orthorhombic NbSrO3 / r2SCAN / volumetric mass density: 5.80 g/cm3 / energy relative to the most stable decomposition products: -1 meV per atom / atomization energy per atom: 6.45 eV atom⁻¹ / electronic density of states at the Fermi level N(E_F): 0.26 per eV per atom
LuZr2Ga3 intermetallic [Cmcm, No. 63] / r2SCAN / volumetric mass density: 7.82 g/cm3 / electronic density of states at the Fermi level N(E_F): 0.55 per eV per atom
Zr6Ti7B16 (zirconium titanium boride) [Immm, No. 71] / r2SCAN / volumetric mass density: 5.39 g/cm3 / energy relative to the most stable decomposition products: 79 meV per atom / atomization energy per atom: 6.57 eV atom⁻¹ / electronic density of states at the Fermi level N(E_F): 0.45 per eV per atom
double perovskite OsCrSr2O6 [R-3, No. 148] / r2SCAN+rVV10 / volumetric mass density: 7.26 g/cm3 / energy relative to the most stable decomposition products: -91 meV per atom / atomization energy per atom: 5.83 eV atom⁻¹
MnLiBO3 [P-1, No. 2] / r2SCAN+U / volumetric mass density: 3.28 g/cm3 / energy relative to the most stable decomposition products: 5 meV per atom
Y4PtGa12 [Im-3m] / r2SCAN / volumetric mass density: 7.31 g/cm3 / energy relative to the most stable decomposition products: 0 meV per atom / atomization energy per atom: 3.98 eV atom⁻¹ / electronic density of states at the Fermi level N(E_F): 0.19 per eV per atom
HfMnAs (hafnium manganese arsenide) [P4/nmm, No. 129] / r2SCAN / volumetric mass density: 10.80 g/cm3 / energy relative to the most stable decomposition products: 34 meV per atom / atomization energy per atom: 4.89 eV atom⁻¹ / electronic density of states at the Fermi level N(E_F): 0.48 per eV per atom
SbNH3Cl7 [P1, No. 1] / r2SCAN / volumetric mass density: 2.47 g/cm3 / energy relative to the most stable decomposition products: 73 meV per atom / atomization energy per atom: 2.59 eV atom⁻¹
Gd2Co3As (gadolinium cobalt arsenide) [R-3m, No. 166] / r2SCAN / volumetric mass density: 9.00 g/cm3 / energy relative to the most stable decomposition products: 280 meV per atom / atomization energy per atom: 4.54 eV atom⁻¹ / electronic density of states at the Fermi level N(E_F): 0.26 per eV per atom
CaMn2O4 (calcium manganese oxide) [C2221, No. 20] / r2SCAN+U+rVV10 / volumetric mass density: 4.73 g/cm3 [experimental value: CaMn2O4 (marokite, Pbcm): density = 4.64 g/cm³ (single crystal)]
WOs8Pd intermetallic [Amm2, No. 38] / PBE / volumetric mass density: 20.77 g/cm3 / energy relative to the most stable decomposition products: 52 meV per atom / atomization energy per atom: 7.92 eV atom⁻¹ / electronic density of states at the Fermi level N(E_F): 0.64 per eV per atom
LuNi2As2 [I4/mmm] / r2SCAN / volumetric mass density: 9.52 g/cm3 / energy relative to the most stable decomposition products: 108 meV per atom / atomization energy per atom: 4.60 eV atom⁻¹ / electronic density of states at the Fermi level N(E_F): 0.31 per eV per atom